{"compound": "CdO (cadmium monoxide)", "space_group": "P63/mmc", "system": "(10-10) surface, 10.0 Å film", "method": "r²SCAN", "electron affinity χ [eV]": 4.7}